According to r2SCAN+rVV10, the reaction O-WF5* + MeOH → O-WF4(OMe)* + HF (co-reactant's ligand exchange; following O-H* + WF6 → O-WF5* + HF; the grafted W is bonded to one O of the surface) on α-cristobalite SiO2(101) surface with 4.9 single silanol groups/nm² (1.63 nm² cell) has a length of the new W-O bond in the product of 1.81 Å and a length of the new H-O bond in the product of 0.97 Å.